DFT results

formula & space group & system & functional & result \\
\hline
tetragonal Ge3P4 & I-42m & temperature: 600, bands: hse06, carriers: electrons, doping: 19 & perturbation theory (r2SCAN) & electronic permittivity, as AMSET was given it 13.3 \\
Pd7Au & Fm-3m & - & r²SCAN & shear modulus 54 GPa; Young's modulus 146 GPa \\